DFT results

DFT (PBE) run on BaF2I2Sr, two-dimensional structure (remark: doubtful: the cell and its end members may not have kept one structure) finished: E_mix (reference: SrFI and BaFI sheets of the same type) = 9.599 meV per atom